am-InGaZnO4, O vacancy holding one H (charge 0; as H on metal; the missing O was bonded to 1 Ga and 2 Zn; nearest metals Ga at 1.9 Å, Zn at 1.9 Å, Zn at 2.2 Å, Zn at 3.4 Å and Ga at 3.8 Å)
functional: LAK on r2SCAN geometries
remark: not checked against measurements; a learned potential made the glass; it may ionize in a larger cell; this form is never the stable one in HSE06
standard deviation of the full EPR spectrum due to In, Ga and H hyperfine splittings: 151.2 mT
standard deviation σ of the entire In, Ga and H hyperfine pattern in ESR after removing the nucleus with the largest contribution: 20.9 mT
spin-density participation ratio normalised to a cell of about 170 atoms: 0.026

amorphous ternary oxide containing gallium and zinc in a mole ratio of 1 to 1, O vacancy (charge +1)
functional: HSE06 on r2SCAN geometries
remark: not checked against measurements; a learned potential made the glass; such forms are almost never the stable ones; some sites may ionize in a larger cell; some sites aren't minima in HSE06
rms width of the whole ESR spectrum from In, Ga and H hyperfine splittings (mean of 37 sites): 68.1 mT
narrowest overall EPR linewidth (standard deviation) from In, Ga and H hyperfine interactions across 37 sites: 2.1 mT
SD of the complete ESR hyperfine pattern from In, Ga and H (maximum of 37 sites): 173.3 mT
1σ dispersion across 37 sites of the root-mean-square width of the complete electron paramagnetic resonance spectrum from In, Ga and H hyperfine couplings: 44.0 mT